At the ωB97M-V/SMD//B3LYP-D4 level, aqueous-phase scission of the aluminum–antimony bond in Al(OH)2(H2O)-SbH2 (a molecular model for AlSb) by HBr (1 M pre-complexed etchant, +3 explicit H2O, new metal-ligand bond forms first) (remark: this method missed its lab check; B3LYP-D4 and ωB97M-V disagree, so the saddle may be misplaced; the metal has fewer neighbors than in many solids, so may react far more easily than its film; the metal may hold too few waters; ωB97M-V's barriers on metals are below measured ones) shows a ΔE‡_elec(gas) contribution to ΔG‡ (25 °C) of 34.6 kJ/mol, a contribution of implicit solvation to the free energy of activation at 25 °C of -7.0 kJ/mol, a ZPE correction to the activation free energy at 25 °C of 0.9 kJ/mol, a thermal enthalpy contribution to the Gibbs free energy of activation at 25 °C of 0.7 kJ/mol and a contribution of the entropy of activation to ΔG‡ at 25 °C (−TΔS‡) of 1.0 kJ/mol.

According to ωB97M-V/SMD//B3LYP-D4, the aqueous oxidation of the Si-Ge bond of SiF3-Ge(SiH3)3 (a cluster model of SiGe) by H2O2 (3 further explicit waters, etchant at 1 mol/L, multistep oxidation) (remark: this method missed its lab check; ωB97M-V's barriers for Ge and SiGe are far above those from measured etch rates) has a ΔE‡_elec(gas) contribution to ΔG‡ (25 °C) of -23.2 kJ/mol, a contribution of implicit solvation to the free energy of activation at 25 °C of 20.9 kJ/mol, a ZPE correction to the activation free energy at 25 °C of 2.6 kJ/mol, a thermal enthalpy contribution to the Gibbs free energy of activation at 25 °C of -2.4 kJ/mol and a contribution of the entropy of activation to ΔG‡ at 25 °C (−TΔS‡) of 58.7 kJ/mol.

At the ωB97M-V/SMD//B3LYP-D4 level, aqueous-phase scission of the aluminum–nitrogen bond in AlCl2(H2O)-NH2 (a molecular model for AlN) by HBr (1 M pre-complexed etchant, +3 explicit H2O, new metal-ligand bond forms first) (remark: this method missed its lab check; the metal has fewer neighbors than in many solids, so may react far more easily than its film; the metal may hold too few waters; ωB97M-V's barriers on metals are below measured ones) shows a ΔE‡_elec(gas) contribution to ΔG‡ (25 °C) of 126.8 kJ/mol, a contribution of implicit solvation to the free energy of activation at 25 °C of -24.2 kJ/mol, a ZPE correction to the activation free energy at 25 °C of -7.0 kJ/mol, a thermal enthalpy contribution to the Gibbs free energy of activation at 25 °C of 1.6 kJ/mol and a contribution of the entropy of activation to ΔG‡ at 25 °C (−TΔS‡) of -4.1 kJ/mol.

At the ωB97M-V/SMD//B3LYP-D4 level, the breaking of the Ti-O bond in a cluster model of TiO2, Ti(OH)F2-OTi(OH)3, on reaction with F⁻ in the aqueous phase (3 additional explicit water molecules, 1 M etchant, pathway in which the metal first binds the incoming group) (remark: this method missed its lab check; the metal has fewer neighbors than in many solids, so may react far more easily than its film; the metal may hold too few waters; ωB97M-V's barriers on metals are below measured ones; forms with a further bridge, which can be much lower, were left out) shows a ΔE‡_elec(gas) contribution to ΔG‡ (25 °C) of 30.0 kJ/mol, a contribution of implicit solvation to the free energy of activation at 25 °C of 19.9 kJ/mol, a ZPE correction to the activation free energy at 25 °C of -11.6 kJ/mol, a thermal enthalpy contribution to the Gibbs free energy of activation at 25 °C of -3.8 kJ/mol and a contribution of the entropy of activation to ΔG‡ at 25 °C (−TΔS‡) of 6.7 kJ/mol.

At the ωB97M-V/SMD//B3LYP-D4 level, the aqueous oxidation of the Si-Sb bond of SiF3-SbH2 (a cluster model of antimony-doped silicon) by peracetic acid (3 further explicit waters, etchant at 1 mol/L, multistep oxidation) (remark: this method missed its lab check) shows a ΔE‡_elec(gas) contribution to ΔG‡ (25 °C) of 47.5 kJ/mol, a contribution of implicit solvation to the free energy of activation at 25 °C of -56.5 kJ/mol, a ZPE correction to the activation free energy at 25 °C of 2.7 kJ/mol, a thermal enthalpy contribution to the Gibbs free energy of activation at 25 °C of -1.8 kJ/mol and a contribution of the entropy of activation to ΔG‡ at 25 °C (−TΔS‡) of 58.1 kJ/mol.

At the ωB97M-V/SMD//B3LYP-D4 level, aqueous silicon–silicon bond oxidation in the SiF3–SiH(SiH3)2 cluster model of Si with peracetic acid as the oxidizer (stepwise oxidative pathway, 1 M etchant, 3 added explicit waters) (remark: this method missed its lab check) shows a ΔE‡_elec(gas) contribution to ΔG‡ (25 °C) of 68.9 kJ/mol, a contribution of implicit solvation to the free energy of activation at 25 °C of -80.5 kJ/mol, a ZPE correction to the activation free energy at 25 °C of 2.4 kJ/mol, a thermal enthalpy contribution to the Gibbs free energy of activation at 25 °C of -2.1 kJ/mol and a contribution of the entropy of activation to ΔG‡ at 25 °C (−TΔS‡) of 60.3 kJ/mol.

At the ωB97M-V/SMD//B3LYP-D4 level, aqueous-phase Al–N bond scission by HF + H3O⁺ in the AlN model cluster AlF2(H2O)-NHAl(OH)2(H2O) (1 M pre-complexed etchant, +3 explicit H2O, new metal-ligand bond forms first) (remark: this method missed its lab check; the metal has fewer neighbors than in many solids, so may react far more easily than its film; the metal may hold too few waters; ωB97M-V's barriers on metals are below measured ones; forms with a further bridge, which can be much lower, were left out) shows a ΔE‡_elec(gas) contribution to ΔG‡ (25 °C) of 117.0 kJ/mol, a contribution of implicit solvation to the free energy of activation at 25 °C of -48.6 kJ/mol, a ZPE correction to the activation free energy at 25 °C of -12.1 kJ/mol, a thermal enthalpy contribution to the Gibbs free energy of activation at 25 °C of 5.0 kJ/mol and a contribution of the entropy of activation to ΔG‡ at 25 °C (−TΔS‡) of -12.4 kJ/mol.

According to ωB97M-V/SMD//B3LYP-D4, the aqueous oxidation of the Si-Si bond of Si(OH)3-SiH2CH3 (a cluster model of carbon-doped silicon) by H2O2 (3 further explicit waters, etchant at 1 mol/L, multistep oxidation) (remark: this method missed its lab check) has a ΔE‡_elec(gas) contribution to ΔG‡ (25 °C) of -6.3 kJ/mol, a contribution of implicit solvation to the free energy of activation at 25 °C of 51.4 kJ/mol, a ZPE correction to the activation free energy at 25 °C of 5.0 kJ/mol, a thermal enthalpy contribution to the Gibbs free energy of activation at 25 °C of -2.4 kJ/mol and a contribution of the entropy of activation to ΔG‡ at 25 °C (−TΔS‡) of 57.1 kJ/mol.